Calculated properties

RbBaBi₂MnFe₃O₁₀ [Pmm2]
functional: r²SCAN
largest atomic moment: 3.67 μB
magnetisation: 0.00 T
lead of parallel spins over the best other order: -288.6 meV per magnetic atom